First-principles data

S4SnTi (P3m1, #156), neutral native S interstitial, 36-site supercell by HSE06+D3(BJ) -> calculated widest gap near the Fermi level 0.810 eV, calculated gap between filled and empty levels 0.810 eV
Hg2Te7Zn5 (I-4m2, #119), neutral Zn vacancy (site 1 of 3), 28-atom supercell, referenced to the pure elements by PET-MAD-S 1.6 (machine-learned potential) -> formation energy 2.45 eV
ordered Sn0.3Si0.7 (Imm2, #44) by LDA -> density of states within about 0.4 eV of the Fermi level 0.109 states/eV per atom
Cs2MgCdBi2 (P-4m2) by PBEsol -> density of states within about 0.4 eV of the Fermi level 0.096 states/eV per atom
Fe3Mn2Ni3 (P4mm, #99) by MACE-MPA-0 (machine-learned potential) -> volume 11.6 Å³/atom
Ag3AuIn8 (Ibam, #72) by r2SCAN+rVV10 -> density of states within about 0.4 eV of the Fermi level 0.346 states/eV per atom
Al6Co2Ni3Ru (Pmm2, #25), neutral Ni vacancy (next to 8 Al, 2 Co, 3 Ni and 1 Ru), 24-site supercell by PBEsol -> density of states within about 0.4 eV of the Fermi level 0.461 states/eV per atom
AlB2-type vanadium diboride (P6/mmm, #191) by WC -> density of states within about 0.4 eV of the Fermi level 0.398 states/eV per atom
TaN (I41md), (110) surface, 17.4 Å film by HSE06 -> surface energy 3.29 J/m2
CoCu2Ru (P4/mmm, #123) by r²SCAN (remark: doubtful; without LO-TO splitting) -> highest zone-center phonon frequency 262 cm-1
CuMg3Pt2Y3 (P31m, #157), neutral Mg on the Y site, 27-atom supercell, referenced to the pure elements by PBEsol -> formation energy 0.90 eV
CuNiSiZn2 (P2/m, #10) by MACE-MPA-0 (machine-learned potential) -> shear modulus (Hill average) 51.69 GPa, Young's modulus (Hill average) 135.6 GPa, highest zone-centre vibration of the computed cell 348.8 cm⁻¹, Poisson's ratio (Hill average) 0.312, longitudinal speed of sound in a polycrystal 5.296 km/s, transverse speed of sound in a polycrystal 2.769 km/s